Relaxed structures from a DFT study of these cases:
- an O vacancy with added 2 F near the interface of HfO2 on GaN(0001)
- an O vacancy near the interface of HfO2 on GaN(0001)

They can include metastable forms and reference structures, such as a clean host or a free molecule. Learned potentials proposed many of the starting structures, and made any amorphous part.

A periodic cell (F2Ga75H4Hf36N75O72), relaxed in r2SCAN:
264
Lattice="11.4785 0 0 -0.4415 11.47 0 0.3635 -0.1144 23.3649" pbc="T T T"
N 6.724 0.423 0.08
N 8.942 2.609 0.07
N 5.777 3.394 0.078
N 2.559 3.988 0.109
N 10.977 4.736 0.13
N 4.889 6.39 0.127
N 10.256 7.876 0.089
N 0.998 10.263 0.105
N 0.572 1.608 0.157
N 1.84 7.034 0.156
N 7.006 8.64 0.209
N 4.168 9.353 0.214
N 8.011 5.644 0.267
N 9.333 10.934 0.317
N 3.668 0.99 0.354
Ga 4.366 4.579 0.719
Ga 0.557 8.438 0.696
Ga 8.825 9.081 0.712
Ga 8.487 0.854 0.78
Ga 10.724 2.926 0.794
Ga 7.549 3.796 0.775
Ga 1.256 5.271 0.802
Ga 9.838 6.115 0.818
Ga 5.844 10.084 0.84
Ga 2.8 10.604 0.756
Ga 5.395 1.637 0.856
Ga 2.246 2.214 0.888
Ga 6.634 6.864 0.947
Ga 3.557 7.618 0.897
Ga -0.332 11.402 0.971
N 8.47 0.769 2.748
N 4.441 4.582 2.719
N 0.514 8.401 2.705
N 8.886 9.141 2.718
N 5.38 1.547 2.792
N 2.268 2.265 2.825
N 10.678 3.011 2.777
N 7.576 3.822 2.752
N 1.355 5.325 2.766
N 9.778 6.108 2.777
N 3.578 7.629 2.825
N 5.828 9.981 2.796
N 2.731 10.674 2.753
N 6.665 6.862 2.851
N -0.372 11.426 2.871
Ga 6.712 0.28 3.42
Ga 3.61 0.985 3.398
Ga 8.905 2.542 3.402
Ga 5.794 3.341 3.386
Ga 2.695 4.067 3.4
Ga 11.083 4.807 3.409
Ga 8.022 5.595 3.425
Ga 4.888 6.341 3.429
Ga 1.795 7.114 3.4
Ga 10.227 7.902 3.38
Ga 7.135 8.673 3.409
Ga 4.058 9.427 3.405
Ga 0.983 10.147 3.419
Ga 9.312 10.917 3.402
Ga 0.503 1.758 3.455
N 5.801 3.315 5.344
N 6.701 0.243 5.365
N 3.603 0.994 5.352
N 0.498 1.767 5.402
N 8.901 2.531 5.373
N 2.705 4.071 5.361
N 11.091 4.823 5.379
N 8.014 5.601 5.379
N 4.91 6.36 5.377
N 1.812 7.118 5.368
N 10.218 7.891 5.357
N 7.134 8.655 5.369
N 4.047 9.411 5.365
N 0.954 10.162 5.377
N 9.327 10.927 5.359
Ga 8.462 0.736 6.002
Ga 5.372 1.516 5.965
Ga 2.281 2.275 5.977
Ga 10.66 3.048 6.03
Ga 7.569 3.812 5.983
Ga 4.473 4.578 5.991
Ga 1.379 5.338 6.009
Ga 9.78 6.113 6.01
Ga 6.678 6.878 6.007
Ga 3.58 7.634 6.003
Ga 0.494 8.386 6.024
Ga 8.893 9.154 6.026
Ga 5.809 9.925 6
Ga 2.722 10.681 5.996
Ga 11.093 11.437 5.99
N 11.532 -0.018 7.945
N 5.382 1.495 7.907
N 2.287 2.278 7.924
N 7.573 3.806 7.934
N 4.483 4.577 7.935
N 2.713 10.683 7.945
N 8.463 0.714 7.956
N 10.67 3.052 8.019
N 1.383 5.338 7.982
N 9.775 6.108 7.979
N 6.675 6.88 7.969
N 3.576 7.63 7.968
N 0.484 8.384 7.989
N 8.893 9.159 7.99
N 5.802 9.913 7.952
Ga 3.62 1.005 8.544
Ga 8.867 2.5 8.542
Ga 5.796 3.276 8.531
Ga 6.686 0.217 8.587
Ga 0.548 1.741 8.57
Ga 2.729 4.054 8.564
Ga 11.101 4.867 8.631
Ga 7.997 5.598 8.58
Ga 4.905 6.358 8.599
Ga 1.819 7.124 8.624
Ga 7.124 8.665 8.642
Ga 4.041 9.415 8.596
Ga 0.939 10.188 8.573
Ga 9.353 10.932 8.65
Ga 10.193 7.885 8.662
N 6.693 0.204 10.533
N 3.636 1.014 10.468
N 8.873 2.474 10.509
N 5.803 3.252 10.454
N 2.767 4.042 10.503
N 7.974 5.582 10.527
N 4.026 9.423 10.55
N 0.926 10.211 10.507
N 0.572 1.766 10.551
N 4.88 6.357 10.566
N 1.795 7.115 10.613
N 10.182 7.87 10.629
N 7.115 8.677 10.598
N 9.378 10.94 10.621
N 11.107 4.853 10.682
Ga 10.658 3.016 10.866
Ga 7.539 3.777 11.031
Ga 2.369 2.273 11.149
Ga 4.535 4.532 11.145
Ga 0.467 8.458 11.13
Ga 2.703 10.723 11.093
Ga 8.431 0.668 11.179
Ga 5.389 1.493 11.173
Ga 1.486 5.277 11.197
Ga 6.667 6.889 11.157
Ga 3.573 7.662 11.192
Ga 11.579 -0.005 11.289
Ga 9.682 6.109 11.322
Ga 5.766 9.941 11.275
Ga 8.874 9.161 11.36
F 10.437 2.442 12.742
O 7.513 3.613 12.882
H 8.858 9.235 12.913
O 2.508 11.042 12.871
O 5.36 1.279 12.976
O 2.48 2.417 13.036
O 4.867 4.232 12.961
O 2.086 5.277 13.001
O 6.428 6.862 12.996
O 0.651 8.684 12.988
O 0.34 0.182 13.143
O 8.267 0.601 13.1
O 9.187 6.131 13.09
O 3.433 7.883 13.071
O 5.647 9.92 13.13
Hf 1.573 7.107 13.896
Hf 8.698 2.417 14.005
Hf 0.731 2.032 14.087
Hf 6.569 5.076 14.113
Hf 3.928 0.818 14.199
Hf 5.146 7.993 14.208
Hf 1.211 10.239 14.338
F 11.242 3.938 14.38
Hf 3.483 4.367 14.414
O 4.765 6.025 14.647
Hf 6.843 11.026 14.624
O 11.415 6.323 14.751
Hf 9.424 6.207 15.033
O 6.798 8.981 14.973
O 1.858 0.819 15.148
O 8.666 4.137 15.069
O 3.054 10.465 15.186
O 10.346 1.81 15.349
O 1.782 3.313 15.382
O 2.423 5.912 15.403
O 7.659 1.678 15.521
O 4.09 2.473 15.524
O 1.507 8.335 15.49
O 5.559 0.319 15.561
O 7.419 6.413 15.63
O 5.982 4.108 15.78
O 11.28 10.157 15.77
O 8.499 10.697 15.886
O 4.262 8.346 16.126
Hf 0.685 4.9 16.173
O 9.652 7.94 16.285
Hf 10.657 0.151 16.666
Hf 5.947 2.203 16.728
Hf 7.774 8.769 16.679
O 9.992 5.212 16.769
Hf 9.335 3.155 16.921
Hf 4.166 10.346 16.869
Hf 2.933 7.081 17.033
Hf 2.517 2.251 17.117
Hf -0.004 8.58 17.151
O 6.21 10.121 17.152
O 4.641 5.86 17.331
O 2.401 4.464 17.428
Hf 6.656 5.463 17.428
O 0.687 6.55 17.444
O 0.824 1.194 17.528
O 11.403 3.594 17.543
O 7.5 3.444 17.594
O 3.555 0.504 17.727
O 2.042 8.878 17.892
O 9.767 1.449 18.026
O 6.817 7.497 17.979
O 4.4 2.827 18.164
O 10.634 10.206 18.176
O 6.125 0.904 18.366
O 8.479 5.852 18.717
O 8.209 9.536 18.663
Hf 3.817 4.743 18.827
Hf 10.464 5.658 18.775
O 4.418 9.848 18.881
O 3.06 6.733 19.11
O 10.556 7.674 19.107
Hf 11.497 2.26 19.158
Hf 6.394 10.539 19.161
O 2.058 2.755 19.31
O 5.881 4.854 19.268
Hf 4.339 1.076 19.645
O 10.069 3.763 19.564
Hf 7.911 7.554 19.738
Hf 2.855 8.911 19.734
Hf 9.662 10.456 19.937
O 11.409 0.562 20.295
O 8.382 0.149 20.418
O 2.376 10.73 20.37
O 6.457 8.915 20.46
O 5.559 2.471 20.712
O 5.737 0.023 20.763
O 1.346 5.145 20.773
O 1.385 7.912 20.904
O 3.897 4.684 20.972
O 10.041 5.92 21.015
O 9.061 8.722 20.985
O 4.019 7.914 21.138
O 7.941 3.41 21.246
Hf 6.141 4.377 21.17
O 6.901 6.441 21.194
O 11.18 9.861 21.234
O 2.948 1.511 21.303
O 11.62 2.86 21.262
Hf 10.868 7.82 21.285
Hf 2.087 3.347 21.436
Hf 7.118 1.315 21.487
Hf 2.659 6.432 21.46
Hf 1.441 -0.052 21.6
Hf 9.966 3.955 21.616
Hf 5.788 8.023 22.073
H 8.259 5.768 22.642
H 3.982 0.981 22.701
H 9.793 10.826 22.669

A periodic cell (F2Ga75H4Hf36N75O72, charge +2), relaxed in r2SCAN:
264
Lattice="11.4785 0 0 -0.4415 11.47 0 0.3635 -0.1144 23.3649" pbc="T T T"
N 6.722 0.426 0.074
N 8.958 2.608 0.097
N 5.78 3.392 0.089
N 2.57 3.98 0.104
N 4.892 6.387 0.119
N 1.834 7.028 0.116
N 10.25 7.874 0.096
N 1.004 10.26 0.109
N 0.565 1.587 0.196
N 10.983 4.726 0.155
N 6.992 8.638 0.198
N 4.165 9.353 0.218
N 8.011 5.643 0.271
N 9.325 10.926 0.315
N 3.674 0.982 0.369
Ga 4.368 4.58 0.711
Ga 0.553 8.431 0.69
Ga 8.813 9.078 0.708
Ga 8.485 0.855 0.778
Ga 10.731 2.923 0.832
Ga 7.549 3.795 0.779
Ga 1.264 5.27 0.785
Ga 9.836 6.113 0.822
Ga 5.847 10.093 0.821
Ga 2.796 10.607 0.777
Ga 5.398 1.642 0.861
Ga 2.249 2.214 0.882
Ga 6.625 6.864 0.936
Ga 3.547 7.606 0.863
Ga -0.349 11.377 0.977
N 8.469 0.769 2.748
N 4.442 4.582 2.715
N 0.513 8.401 2.698
N 8.88 9.144 2.715
N 5.382 1.549 2.797
N 2.268 2.263 2.822
N 10.68 3.009 2.798
N 7.577 3.822 2.755
N 1.359 5.326 2.753
N 9.778 6.109 2.779
N 6.665 6.864 2.843
N 3.576 7.629 2.798
N 5.826 9.986 2.781
N 2.73 10.675 2.764
N -0.378 11.419 2.874
Ga 6.714 0.279 3.426
Ga 3.616 0.986 3.405
Ga 8.902 2.541 3.414
Ga 5.799 3.343 3.393
Ga 2.697 4.064 3.399
Ga 11.088 4.81 3.413
Ga 8.02 5.595 3.427
Ga 4.889 6.339 3.42
Ga 1.8 7.111 3.393
Ga 10.225 7.902 3.377
Ga 7.133 8.67 3.405
Ga 4.063 9.419 3.399
Ga 0.984 10.142 3.424
Ga 9.306 10.918 3.414
Ga 0.51 1.749 3.464
N 5.803 3.322 5.347
N 10.211 7.901 5.346
N 6.702 0.25 5.369
N 3.602 1.001 5.354
N 0.497 1.768 5.401
N 8.898 2.537 5.375
N 2.703 4.073 5.356
N 11.089 4.829 5.374
N 8.006 5.605 5.376
N 4.906 6.365 5.366
N 1.811 7.124 5.354
N 7.128 8.661 5.361
N 4.047 9.415 5.355
N 0.95 10.17 5.376
N 9.322 10.939 5.368
Ga 11.53 -0.023 6.009
Ga 8.46 0.753 6.027
Ga 5.371 1.526 5.974
Ga 2.273 2.281 5.988
Ga 10.657 3.052 6.037
Ga 7.572 3.818 6
Ga 4.469 4.585 5.994
Ga 1.375 5.344 6.007
Ga 9.772 6.121 6.006
Ga 6.672 6.885 6.01
Ga 3.575 7.64 6.001
Ga 0.488 8.39 6.018
Ga 8.886 9.165 6.029
Ga 5.806 9.936 6.005
Ga 2.72 10.688 5.997
N 5.384 1.505 7.91
N 2.279 2.278 7.927
N 7.585 3.81 7.946
N 4.484 4.58 7.933
N 5.803 9.925 7.949
N 2.717 10.686 7.939
N 11.533 -0.007 7.959
N 8.466 0.741 7.978
N 10.673 3.056 8.004
N 1.383 5.343 7.963
N 9.764 6.123 7.96
N 6.669 6.89 7.967
N 3.574 7.637 7.957
N 0.483 8.39 7.97
N 8.886 9.174 7.983
Ga 3.62 1.009 8.547
Ga 5.808 3.285 8.542
Ga 6.692 0.227 8.602
Ga 0.537 1.759 8.611
Ga 8.897 2.522 8.604
Ga 2.724 4.055 8.561
Ga 11.091 4.869 8.617
Ga 7.997 5.605 8.586
Ga 4.901 6.363 8.602
Ga 1.816 7.125 8.618
Ga 10.192 7.895 8.649
Ga 7.124 8.674 8.65
Ga 4.047 9.415 8.602
Ga 0.942 10.186 8.57
Ga 9.35 10.942 8.663
N 6.698 0.213 10.541
N 3.643 1.016 10.463
N 5.816 3.268 10.461
N 2.754 4.04 10.493
N 7.966 5.599 10.531
N 4.034 9.421 10.548
N 0.936 10.198 10.497
N 0.574 1.771 10.585
N 8.912 2.513 10.573
N 11.091 4.899 10.592
N 4.871 6.365 10.561
N 1.792 7.119 10.589
N 10.178 7.9 10.6
N 7.11 8.694 10.6
N 9.371 10.949 10.625
Ga 10.721 3.073 11.065
Ga 7.549 3.795 11.068
Ga 4.515 4.54 11.132
Ga 6.657 6.906 11.149
Ga 0.464 8.451 11.13
Ga 2.708 10.724 11.083
Ga 8.436 0.683 11.214
Ga 5.391 1.509 11.173
Ga 2.381 2.276 11.169
Ga 1.452 5.275 11.169
Ga 3.553 7.664 11.202
Ga 11.581 -0.02 11.263
Ga 9.694 6.137 11.28
Ga 5.761 9.956 11.3
Ga 8.874 9.171 11.368
F 10.22 1.906 12.76
F 0.217 3.626 12.801
O 7.498 3.639 12.94
O 4.824 4.218 12.942
O 2.18 5.328 12.931
H 8.864 9.235 12.915
O 2.553 10.994 12.865
O 5.365 1.31 12.968
O 6.404 6.891 12.983
O 0.625 8.612 12.998
O 0.414 0.05 13.117
O 8.141 0.513 13.125
O 2.588 2.358 13.057
O 9.254 6.211 13.053
O 3.389 7.892 13.079
O 5.605 9.904 13.161
Hf 1.552 7.041 13.9
Hf 0.68 1.933 13.972
Hf 8.627 2.351 14.003
Hf 6.439 5.102 14.075
Hf 3.912 0.839 14.161
Hf 5.122 8.016 14.189
Hf 3.356 4.327 14.334
Hf 1.238 10.194 14.319
O 4.707 6.021 14.621
O 11.465 5.971 14.676
Hf 6.821 10.983 14.683
O 9.095 4.035 14.99
Hf 9.458 6.152 14.987
O 6.841 8.92 14.967
O 1.877 0.835 15.126
O 1.509 3.382 15.241
O 3.06 10.453 15.183
O 10.455 1.82 15.322
O 2.43 5.895 15.442
O 4.001 2.533 15.491
O 1.467 8.264 15.492
O 5.536 0.392 15.553
O 7.713 1.649 15.589
O 7.473 6.258 15.561
O 6.057 4.07 15.756
O -0.133 10.159 15.79
O 8.563 10.689 15.862
O 4.292 8.372 16.108
O 9.722 7.917 16.208
Hf 0.71 4.943 16.328
Hf 7.878 8.814 16.642
Hf 10.714 0.162 16.658
Hf 5.955 2.218 16.721
Hf 4.171 10.387 16.849
Hf 9.393 3.139 16.905
O 9.976 5.25 16.857
Hf 2.513 2.221 17.037
Hf 2.993 7.123 17.003
O 6.246 10.173 17.069
Hf 0.015 8.584 17.157
O 4.678 5.855 17.306
O 2.426 4.353 17.401
Hf 6.712 5.441 17.408
O 0.842 1.196 17.536
O 0.717 6.587 17.529
O 7.557 3.446 17.567
O 11.393 3.606 17.624
O 3.548 0.513 17.71
O 6.932 7.485 17.889
O 2.074 8.903 17.857
O 9.811 1.43 18.026
O 4.424 2.824 18.123
O 10.651 10.191 18.184
O 6.113 0.909 18.359
O 8.213 9.563 18.644
Hf 3.856 4.739 18.79
O 8.431 5.769 18.826
O 4.447 9.811 18.83
Hf 10.411 5.606 18.855
O 3.095 6.731 19.083
O 10.387 7.638 19.132
Hf 6.391 10.553 19.118
Hf 11.53 2.239 19.186
O 5.896 4.826 19.241
O 2.132 2.676 19.332
Hf 4.31 1.123 19.624
O 10.081 3.702 19.644
Hf 7.951 7.574 19.692
Hf 2.864 8.937 19.705
Hf 9.654 10.462 19.938
O 11.395 0.558 20.321
O 2.355 10.744 20.323
O 8.365 0.149 20.404
O 6.457 8.906 20.407
O 5.711 0.025 20.73
O 5.539 2.486 20.704
O 1.348 5.116 20.707
O 1.347 7.898 20.817
O 3.907 4.707 20.946
O 9.039 8.749 21.012
Hf 6.171 4.385 21.141
O 10.066 5.885 21.085
O 3.998 7.948 21.147
O 6.902 6.451 21.173
O 11.182 9.856 21.237
O 11.688 2.839 21.311
O 7.939 3.387 21.272
Hf 10.84 7.824 21.285
O 2.96 1.479 21.363
Hf 2.151 3.345 21.397
Hf 2.633 6.438 21.378
Hf 7.09 1.302 21.459
Hf 1.446 -0.057 21.593
Hf 9.991 3.915 21.661
Hf 5.806 8.011 22.015
H 8.279 5.758 22.641
H 3.984 0.962 22.713
H 9.791 10.816 22.668

A periodic cell (F2Ga75H4Hf36N75O72), relaxed in r2SCAN:
264
Lattice="11.4785 0 0 -0.4415 11.47 0 0.3635 -0.1144 23.3649" pbc="T T T"
N 6.714 0.421 0.077
N 8.945 2.607 0.08
N 5.772 3.386 0.08
N 2.559 3.98 0.109
N 10.974 4.726 0.141
N 4.885 6.386 0.118
N 1.829 7.027 0.14
N 10.245 7.874 0.095
N 0.992 10.255 0.106
N 0.567 1.595 0.175
N 6.995 8.638 0.203
N 4.159 9.35 0.21
N 8.004 5.64 0.269
N 9.325 10.93 0.32
N 3.667 0.981 0.37
Ga 4.365 4.574 0.721
Ga 0.55 8.432 0.702
Ga 8.812 9.081 0.72
Ga 8.479 0.85 0.781
Ga 10.727 2.917 0.816
Ga 7.542 3.791 0.781
Ga 1.254 5.264 0.802
Ga 9.831 6.108 0.823
Ga 5.834 10.08 0.842
Ga 2.795 10.599 0.767
Ga 5.392 1.633 0.868
Ga 2.242 2.204 0.896
Ga 6.625 6.862 0.944
Ga 3.55 7.611 0.889
Ga -0.342 11.392 0.982
N 8.463 0.767 2.749
N 4.438 4.579 2.721
N 0.507 8.398 2.705
N 8.876 9.142 2.721
N 5.376 1.545 2.803
N 2.263 2.261 2.832
N 10.673 3.006 2.788
N 7.57 3.819 2.754
N 1.351 5.321 2.764
N 9.771 6.106 2.779
N 6.658 6.861 2.848
N 3.572 7.625 2.817
N 5.82 9.98 2.798
N 2.724 10.671 2.76
N -0.38 11.419 2.88
Ga 6.708 0.278 3.431
Ga 3.606 0.983 3.408
Ga 8.897 2.539 3.411
Ga 5.791 3.34 3.397
Ga 2.691 4.063 3.405
Ga 11.078 4.805 3.414
Ga 8.013 5.593 3.429
Ga 4.881 6.338 3.431
Ga 1.791 7.11 3.399
Ga 10.218 7.901 3.381
Ga 7.126 8.671 3.413
Ga 4.052 9.423 3.408
Ga 0.976 10.144 3.428
Ga 9.303 10.917 3.413
Ga 0.499 1.752 3.465
N 6.699 0.245 5.376
N 3.598 0.994 5.361
N 0.492 1.764 5.406
N 8.894 2.531 5.376
N 5.799 3.315 5.354
N 2.701 4.067 5.364
N 11.084 4.822 5.378
N 8.003 5.598 5.38
N 4.903 6.358 5.379
N 1.807 7.117 5.363
N 10.208 7.895 5.353
N 7.126 8.654 5.371
N 4.042 9.409 5.366
N 0.947 10.164 5.384
N 9.318 10.933 5.371
Ga 11.528 -0.029 6.006
Ga 8.457 0.745 6.026
Ga 5.367 1.516 5.977
Ga 2.271 2.272 5.987
Ga 10.654 3.045 6.036
Ga 7.569 3.809 6
Ga 4.468 4.576 5.998
Ga 1.373 5.336 6.006
Ga 9.769 6.114 6.006
Ga 6.671 6.877 6.013
Ga 3.574 7.633 6.004
Ga 0.487 8.385 6.019
Ga 8.884 9.157 6.029
Ga 5.804 9.926 6.007
Ga 2.717 10.679 6.002
N 5.378 1.499 7.918
N 2.273 2.272 7.933
N 4.479 4.574 7.943
N 2.711 10.68 7.95
N 11.527 -0.013 7.964
N 8.46 0.735 7.983
N 10.666 3.051 8.011
N 7.579 3.804 7.952
N 1.377 5.338 7.971
N 9.758 6.116 7.966
N 6.665 6.883 7.977
N 3.57 7.631 7.966
N 0.478 8.384 7.978
N 8.882 9.167 7.989
N 5.797 9.919 7.958
Ga 3.612 1.005 8.547
Ga 5.801 3.279 8.543
Ga 6.683 0.222 8.601
Ga 0.53 1.754 8.607
Ga 8.888 2.517 8.601
Ga 2.716 4.05 8.558
Ga 11.084 4.865 8.615
Ga 7.99 5.6 8.587
Ga 4.894 6.359 8.601
Ga 1.81 7.121 8.615
Ga 10.185 7.891 8.647
Ga 7.117 8.671 8.649
Ga 4.039 9.413 8.602
Ga 0.935 10.182 8.569
Ga 9.342 10.937 8.659
N 6.691 0.207 10.549
N 3.635 1.009 10.47
N 5.81 3.26 10.469
N 2.748 4.034 10.498
N 7.961 5.591 10.54
N 0.93 10.192 10.503
N 0.566 1.765 10.592
N 8.905 2.506 10.579
N 11.085 4.893 10.599
N 4.866 6.358 10.569
N 1.787 7.113 10.598
N 10.173 7.892 10.607
N 7.105 8.687 10.607
N 4.028 9.415 10.558
N 9.364 10.943 10.63
Ga 10.713 3.066 11.059
Ga 7.544 3.786 11.069
Ga 4.513 4.532 11.128
Ga 6.653 6.899 11.149
Ga 0.459 8.443 11.129
Ga 2.703 10.715 11.085
Ga 8.429 0.674 11.212
Ga 5.385 1.498 11.174
Ga 2.375 2.269 11.165
Ga 1.448 5.27 11.163
Ga 3.551 7.657 11.199
Ga 11.575 -0.03 11.259
Ga 9.689 6.13 11.282
Ga 5.758 9.946 11.298
Ga 8.869 9.163 11.365
F 10.209 1.889 12.767
F 0.189 3.622 12.819
O 7.491 3.633 12.949
O 4.811 4.211 12.948
O 2.166 5.316 12.937
H 8.863 9.229 12.915
O 2.546 10.981 12.875
O 5.348 1.3 12.975
O 6.399 6.885 12.99
O 0.616 8.605 13.004
O 0.404 0.038 13.121
O 8.128 0.507 13.136
O 2.576 2.349 13.062
O 9.25 6.204 13.062
O 3.381 7.883 13.085
O 5.602 9.893 13.169
Hf 1.543 7.034 13.899
Hf 0.667 1.921 13.969
Hf 8.619 2.342 14.01
Hf 6.423 5.095 14.078
Hf 3.898 0.834 14.164
Hf 5.114 8.01 14.193
Hf 3.343 4.318 14.336
Hf 1.227 10.186 14.325
O 4.697 6.019 14.628
O 11.454 5.968 14.682
Hf 6.808 10.974 14.689
O 9.092 4.025 15.002
Hf 9.446 6.142 14.995
O 6.832 8.91 14.983
O 1.855 0.825 15.132
O 1.502 3.373 15.239
O 3.045 10.452 15.199
O 10.445 1.808 15.325
O 2.419 5.884 15.44
O 3.984 2.524 15.504
O 1.463 8.252 15.496
O 5.524 0.388 15.559
O 7.702 1.65 15.6
O 7.463 6.243 15.572
O 6.04 4.061 15.757
O -0.146 10.141 15.798
O 8.551 10.683 15.868
O 4.282 8.371 16.115
O 9.704 7.906 16.221
Hf 0.698 4.928 16.329
Hf 10.713 0.157 16.662
Hf 5.935 2.216 16.729
Hf 7.866 8.813 16.66
Hf 9.378 3.131 16.921
O 9.974 5.239 16.868
Hf 4.161 10.387 16.862
Hf 2.979 7.116 17.001
Hf 2.492 2.221 17.057
O 6.234 10.173 17.079
Hf 0.002 8.574 17.179
O 4.661 5.842 17.306
O 2.415 4.354 17.405
Hf 6.688 5.441 17.42
O 0.709 6.576 17.524
O 0.835 1.167 17.551
O 7.538 3.451 17.577
O 11.396 3.561 17.59
O 3.54 0.514 17.723
O 6.9 7.49 17.898
O 2.053 8.898 17.867
O 9.793 1.417 18.027
O 4.41 2.827 18.135
O 10.628 10.189 18.187
O 6.105 0.908 18.36
O 8.192 9.564 18.659
Hf 3.832 4.744 18.812
O 8.419 5.797 18.822
O 4.434 9.804 18.838
Hf 10.395 5.63 18.858
O 3.08 6.728 19.067
O 10.427 7.658 19.12
Hf 6.375 10.557 19.137
Hf 11.515 2.24 19.194
O 2.103 2.684 19.33
O 5.875 4.838 19.256
Hf 4.301 1.131 19.642
O 10.063 3.716 19.615
Hf 7.906 7.58 19.719
Hf 2.853 8.916 19.717
Hf 9.644 10.463 19.946
O 11.388 0.556 20.326
O 8.354 0.151 20.417
O 6.435 8.914 20.433
O 2.356 10.722 20.352
O 5.703 0.034 20.736
O 5.533 2.489 20.708
O 1.366 5.115 20.727
O 1.351 7.883 20.845
O 3.903 4.698 20.963
O 9.035 8.739 21.004
O 10.061 5.893 21.067
O 3.997 7.915 21.131
Hf 6.148 4.395 21.169
O 6.888 6.454 21.183
O 11.174 9.852 21.232
O 2.95 1.484 21.344
O 11.651 2.853 21.286
O 7.926 3.398 21.261
Hf 10.84 7.825 21.302
Hf 2.116 3.339 21.44
Hf 2.637 6.432 21.44
Hf 7.083 1.313 21.485
Hf 1.442 -0.065 21.617
Hf 9.972 3.919 21.66
Hf 5.78 8.026 22.061
H 8.264 5.763 22.642
H 3.98 0.97 22.717
H 9.787 10.822 22.672
